{"compound": "gas-phase reaction HfCp2Cl2 → HfCp2Cl + Cl", "method": "ωB97M-V//PBE0-D3(BJ)", "remark": "not checked against measurements", "ΔH_rxn at 298 K [kJ mol⁻¹]": 452.6}
{"compound": "gas-phase reaction Al(dmap)Cl2 → Al(dmap)Cl + Cl", "system": "dmap: 1-dimethylamino-2-propoxide", "method": "r2SCAN+rVV10//PBE0-D3(BJ)", "remark": "not checked against measurements", "ΔH_rxn at 298 K [kJ mol⁻¹]": 517.2}